## BeHgS2 [R3m]
r²SCAN results
hole effective mass m_h* harmonically averaged over directions: 0.409 m_e

## AgAuCdGeTe4 [I-4]
HISS results
hole effective mass m_h* harmonically averaged over directions: 0.179 m_e